Calculated properties

rev-vdW-DF2 predicts that SnGe3Se3Te (Pm) has a hole mass (harmonic mean over directions) of 0.344 m_e, a shear modulus (Hill average) of 18.68 GPa, a Young's modulus (Hill average) of 45.87 GPa and a Poisson's ratio (Hill average) of 0.228.
r2SCAN gives ZnCN2 (R-3m) (remark: doubtful) a hole mass (harmonic mean over directions) of 0.874 m_e.
r2SCAN+rVV10 gives CH3N3O2S (P-1) ([001] axis strained uniaxially by +2%) a hole mass (harmonic mean over directions) of 5.047 m_e, an energy relative to the unstrained cell of 0.098 meV/atom and a uniaxial stress, positive in tension of 0.107 GPa.
LAK gives B-Ta2O5 (C2/c) (-4.5% uniaxial strain along [100]) (remark: doubtful) a hole mass (harmonic mean over directions) of 4.035 m_e.
mTASK gives CsNa2TaSe3O (Cm) (at p = 1 GPa) a hole mass (harmonic mean over directions) of 1.433 m_e.
SG4 predicts that BaCaCdP2 (Cmc21) (in the BaCaZnP2 lattice) has a hole mass (harmonic mean over directions) of 0.315 m_e.
vdW-DF3-opt2 predicts that C6H10N4O (P-1) (remark: doubtful) has a hole mass (harmonic mean over directions) of 5.020 m_e.
r2SCAN gives BaCaBiBr (R-3m) ([1-100] axis strained uniaxially by -4.5%) a hole mass (harmonic mean over directions) of 1.154 m_e, an energy relative to the unstrained cell of 7.645 meV/atom and a uniaxial stress, positive in tension of -1.283 GPa.
r2SCAN predicts that C7H5BrO2 (P21) (remark: doubtful) has a hole mass (harmonic mean over directions) of 2.496 m_e.
r2SCAN gives ZnSb2O6 (C2/m) (remark: doubtful) a hole mass (harmonic mean over directions) of 1.484 m_e.
r2SCAN gives cubic CaSiO3 perovskite (Pm-3m) (at p = 9 GPa) a hole mass (harmonic mean over directions) of 0.867 m_e.
r2SCAN+D3(BJ) gives C6H7FO3 (P1) (at p = 4 GPa) a hole mass (harmonic mean over directions) of 4.803 m_e.
rVV10 predicts that C16H10ZnN4S4 (C2) (biaxially strained by -1% in the (010) plane) has a hole mass (harmonic mean over directions) of 4.331 m_e, an energy relative to the unstrained cell of 0.098 meV/atom and a mean in-plane stress, positive in tension of -0.146 GPa.
r2SCAN gives Sr2Sc2O5 (P4/mmm) ([100] axis strained uniaxially by -3%) (remark: doubtful) a hole mass (harmonic mean over directions) of 1.181 m_e.
r2SCAN gives hexagonal Ge2Bi2Te5 a hole mass (harmonic mean over directions) of 0.131 m_e.
LDA gives SnO2 (P6222) (remark: doubtful) a hole mass (harmonic mean over directions) of 6.040 m_e.